Calculated properties

Crystal; Symmetry; Functional; Result
KBa3Hf2Nb2O12; R-3m; r2SCAN+rVV10; ΔHf -3.37 eV/atom
BaSrZr2S6 (barium strontium zirconium sulfide); Pmc2_1; r2SCANh, of the electrons alone, at long wavelengths; "birefringence δ 0.042; optical index n 2.730"